monoclinic cesium plutonyl chloride (Cs2PuO2Cl4) (No. 12)
functional: r2SCAN+rVV10
magnetic moment at the Pu site: 1.63 μ_B
magnetic moment at the O site: -0.10 μ_B

monoclinic Rb2SrNpO4 (No. 10)
functional: r2SCAN
magnetic moment at the Np site: 2.57 μ_B

trigonal Cu2InCrO4 (No. 164)
functional: r2SCAN+U
magnetic moment at the Cr site: 2.55 μ_B

monoclinic GdCo3O6 (No. 12)
functional: r2SCAN+U
magnetic moment at the Gd site: 6.86 μ_B

tetragonal V4FeGe3 (No. 140)
functional: r2SCAN
magnetic moment at the Fe site: 2.79 μ_B

Ti8Ta2Nb (C2/m)
functional: r2SCAN
magnetic moment at the Ta site: 0.05 μ_B
magnetic moment at the Nb site: 0.41 μ_B

tetragonal CoRh4Pt (No. 123)
functional: r2SCAN
magnetic moment at the Co site: 2.22 μ_B

Sc2TiIn (Ama2)
functional: r2SCAN
magnetic moment at the Ti site: 1.46 μ_B
magnetic moment at the In site: -0.09 μ_B

trigonal NaTlNpBr6 (No. 163)
functional: r2SCAN+U
magnetic moment at the Np site: 2.99 μ_B

Cs3BaTc2O8 (P-3m1)
functional: r2SCAN
magnetic moment at the Tc site: 0.62 μ_B

tetragonal W2MnNi9 (No. 123)
functional: r2SCAN
magnetic moment at the W site: 0.30 μ_B
magnetic moment at the Mn site: 3.81 μ_B

monoclinic Rb3Ac2USe6 (No. 12)
functional: r2SCAN+rVV10
magnetic moment at the U site: 2.76 μ_B

tetragonal La4Mg3Co (No. 123)
functional: r2SCAN
magnetic moment at the Co site: 1.66 μ_B

tetragonal CuMgSi4O10 (No. 130)
functional: r2SCAN
magnetic moment at the Cu site: 0.71 μ_B

monoclinic Am2TaVO6 (No. 14)
functional: r2SCAN+U
magnetic moment at the Am site: 5.80 μ_B
magnetic moment at the V site: -2.12 μ_B

CeRh (Cmcm)
functional: r2SCAN
magnetic moment at the Ce site: 0.30 μ_B
magnetic moment at the Rh site: -0.05 μ_B